Computed values

FeCuIr4Al8 (Pmmm) was studied in DFT (LDA) (remark: doubtful: it includes the strain energy of another functional's geometry), where its formation enthalpy equals -0.6 eV/atom.